Computed values

Q: What does DFT-r2SCAN give for cubic Sn2ClF3 (space group P213, cubic)?
A: The density is 4.57 g/cm3, the formation energy with respect to competing phases is -16 meV/atom and the energy of cohesion is 3.86 eV atom⁻¹.

Task: estimate the r²SCAN+rVV10 result for Sc2Te2S (space group Fdd2).
Answer: density 4.69 g/cm3 and energy of cohesion 4.95 eV atom⁻¹

Q: What does DFT-r2SCAN give for tetragonal Mo2MnB2 (space group P4/mbm, tetragonal)?
A: The density is 8.36 g/cm3, the formation energy with respect to competing phases is -64 meV/atom, the energy of cohesion is 5.86 eV atom⁻¹ and the DOS at the Fermi level is 0.33 per eV per atom.

Q: What does r²SCAN+rVV10 give for Ba2Sr4PbSnO2 (space group Cmmm)?
A: The density is 5.65 g/cm3, the formation energy with respect to competing phases is 30 meV/atom, the energy of cohesion is 4.12 eV atom⁻¹ and the DOS at the Fermi level is 0.02 per eV per atom.

Q: What does DFT-r2SCAN give for tetragonal CrCoAl2 (space group P4/mmm, tetragonal)?
A: The density is 5.28 g/cm3, the formation energy with respect to competing phases is 29 meV/atom, the energy of cohesion is 4.20 eV atom⁻¹ and the DOS at the Fermi level is 0.25 per eV per atom.

Q: What does r²SCAN+rVV10 give for Zn3Bi (space group Pm-3m)?
A: The density is 8.73 g/cm3, the formation energy with respect to competing phases is 293 meV/atom, the energy of cohesion is 1.61 eV atom⁻¹ and the DOS at the Fermi level is 0.30 per eV per atom.

Task: estimate the r²SCAN+rVV10 result for orthorhombic LaCo2As3 (space group Pbcm, orthorhombic).
Answer: density 7.71 g/cm3, formation energy with respect to competing phases 118 meV/atom, energy of cohesion 4.55 eV atom⁻¹ and DOS at the Fermi level 0.47 per eV per atom

Task: estimate the r²SCAN+U result for Cu3Os4O12 (space group C2/m).
Answer: density 7.93 g/cm3 and formation energy with respect to competing phases 116 meV/atom

Q: What does DFT-r2SCAN give for La3Y2Si5 (space group C2/c)?
A: The density is 5.01 g/cm3, the formation energy with respect to competing phases is 14 meV/atom, the energy of cohesion is 5.17 eV atom⁻¹ and the DOS at the Fermi level is 0.65 per eV per atom.

Task: estimate the DFT-r2SCAN result for orthorhombic BaHfAg4 (space group Pmma, orthorhombic).
Answer: density 8.40 g/cm3, formation energy with respect to competing phases 30 meV/atom, energy of cohesion 3.47 eV atom⁻¹ and DOS at the Fermi level 0.44 per eV per atom

Q: What does DFT-r2SCAN give for cubic BaZrO3 (space group Pm-3m)?
A: The density is 6.18 g/cm3, the formation energy with respect to competing phases is -52 meV/atom and the energy of cohesion is 6.85 eV atom⁻¹.
Measurements on BaZrO3 (Pm-3m) find a density of 6.24 g/cm³ (cubic perovskite).

Task: estimate the DFT-r2SCAN result for tetragonal NaCu2O4 (space group I41/a, tetragonal).
Answer: density 4.54 g/cm3, formation energy with respect to competing phases 131 meV/atom, energy of cohesion 3.65 eV atom⁻¹ and DOS at the Fermi level 0.51 per eV per atom

Task: estimate the DFT-r2SCAN result for cubic Mn8B (space group Fm-3m, cubic).
Answer: density 6.43 g/cm3, formation energy with respect to competing phases 116 meV/atom, energy of cohesion 3.55 eV atom⁻¹ and DOS at the Fermi level 0.55 per eV per atom

Task: estimate the r²SCAN+rVV10 result for Be3P2 (space group I-42d).
Answer: density 2.26 g/cm3 and energy of cohesion 4.08 eV atom⁻¹
In the lab, Be3P2 (α, Ia-3) shows a density of 2.25 g/cm³.

Task: estimate the r²SCAN+U result for monoclinic Fe3SnO5F3 (space group Pm, monoclinic).
Answer: density 5.18 g/cm3 and formation energy with respect to competing phases 27 meV/atom

Q: What does DFT-r2SCAN give for monoclinic Tl4O(CO3) (space group P21/m, monoclinic)?
A: The density is 7.99 g/cm3, the formation energy with respect to competing phases is 35 meV/atom and the energy of cohesion is 4.04 eV atom⁻¹.

Task: estimate the r²SCAN+rVV10 result for orthorhombic Sb3S4 (space group Pnma, orthorhombic).
Answer: density 4.44 g/cm3, formation energy with respect to competing phases 52 meV/atom, energy of cohesion 3.21 eV atom⁻¹ and DOS at the Fermi level 0.05 per eV per atom

Q: What does DFT-r2SCAN give for tetragonal BaScF (space group P4mm, tetragonal)?
A: The density is 3.68 g/cm3, the formation energy with respect to competing phases is 77 meV/atom, the energy of cohesion is 4.33 eV atom⁻¹ and the DOS at the Fermi level is 0.44 per eV per atom.

Task: estimate the r²SCAN+rVV10 result for triclinic GeSb2Se7 (space group P-1, triclinic).
Answer: density 4.83 g/cm3, formation energy with respect to competing phases 45 meV/atom and energy of cohesion 3.05 eV atom⁻¹

Q: What does DFT-r2SCAN give for Be2Al6O11 (space group P21)?
A: The density is 3.67 g/cm3, the formation energy with respect to competing phases is 52 meV/atom and the energy of cohesion is 6.38 eV atom⁻¹.

Task: estimate the r²SCAN+rVV10 result for triclinic BiAl3O6 (space group P-1, triclinic).
Answer: density 5.19 g/cm3, formation energy with respect to competing phases 124 meV/atom and energy of cohesion 5.84 eV atom⁻¹

Task: estimate the r²SCAN+rVV10 result for triclinic IrO3F (space group P-1, triclinic).
Answer: density 6.87 g/cm3, formation energy with respect to competing phases 15 meV/atom, energy of cohesion 4.29 eV atom⁻¹ and DOS at the Fermi level 0.46 per eV per atom

Q: What does r²SCAN+rVV10 give for orthorhombic Zn2S3 (space group Pmn21, orthorhombic)?
A: The density is 3.75 g/cm3 and the energy of cohesion is 3.28 eV atom⁻¹.

Q: What does r²SCAN+rVV10 give for monoclinic MoSbO5 (space group Cc, monoclinic)?
A: The density is 5.67 g/cm3 and the energy of cohesion is 5.13 eV atom⁻¹.

Task: estimate the r²SCAN+rVV10 result for triclinic PdCu2Sb2 (space group P1, triclinic).
Answer: density 8.67 g/cm3, formation energy with respect to competing phases 49 meV/atom, energy of cohesion 3.82 eV atom⁻¹ and DOS at the Fermi level 0.29 per eV per atom

Q: What does r²SCAN+rVV10 give for tetragonal CaBr2F8 (space group I422, tetragonal)?
A: The density is 3.49 g/cm3, the formation energy with respect to competing phases is 29 meV/atom and the energy of cohesion is 2.95 eV atom⁻¹.

Task: estimate the r²SCAN+U result for monoclinic Li4Ni3Pd3Nb2O16 (space group Cm, monoclinic).
Answer: density 5.43 g/cm3 and formation energy with respect to competing phases 42 meV/atom

Task: estimate the DFT-r2SCAN result for tetragonal Li4SrLa3V6O18 (space group P4/mmm, tetragonal).
Answer: density 5.33 g/cm3, formation energy with respect to competing phases 67 meV/atom, energy of cohesion 6.01 eV atom⁻¹ and DOS at the Fermi level 0.30 per eV per atom

Q: What does DFT-r2SCAN give for cubic K3TmSb2 (space group Ia-3, cubic)?
A: The density is 3.75 g/cm3 and the formation energy with respect to competing phases is 43 meV/atom.

Task: estimate the DFT-r2SCAN result for hexagonal CsLiMgBr4 (space group P63, hexagonal).
Answer: density 3.05 g/cm3 and energy of cohesion 3.13 eV atom⁻¹

Task: estimate the DFT-r2SCAN result for tetragonal LiTi2VN4 (space group I-4m2, tetragonal).
Answer: density 4.89 g/cm3, formation energy with respect to competing phases 36 meV/atom, energy of cohesion 5.87 eV atom⁻¹ and DOS at the Fermi level 0.34 per eV per atom

Q: What does DFT-r2SCAN give for cubic Li2PtCu (space group F-43m, cubic)?
A: The density is 8.72 g/cm3, the energy of cohesion is 3.56 eV atom⁻¹ and the DOS at the Fermi level is 0.173 per eV per atom.